{"compound": "Ga6Sb3SeS2", "space_group": "C2/m", "method": "HISS", "remark": "doubtful: the cell and its end members may not have kept one structure", "enthalpy of mixing ΔH_mix from the R-3m end members Ga2SbSe and Ga2SbS [meV/atom]": 0.803}
{"compound": "Ga6Sb3Se2S", "space_group": "C2/m", "method": "PET-OMAD-S (machine-learned potential)", "remark": "doubtful: the cell and its end members may not have kept one structure", "enthalpy of mixing ΔH_mix from the R-3m end members Ga2SbSe and Ga2SbS [meV/atom]": 1.714}